## monoclinic Ga2S2Te (Cc)
PET-MAD-S 1.6 (machine-learned potential) results
enthalpy of formation: -0.67 eV per atom

## rhombohedral CsClF6 (R-3m)
revTPSS results
enthalpy of formation: -1.17 eV per atom